Compound, Space group, Case, Method, Average Pd 3d5/2 binding energy in the initial-state approximation [eV], Initial-state ΔEB of Pd 3d5/2 (max − min over sites) [eV]
Pd7Li, Fm-3m, element: Pd, "r2SCAN, initial state alone", 335.10, 0.17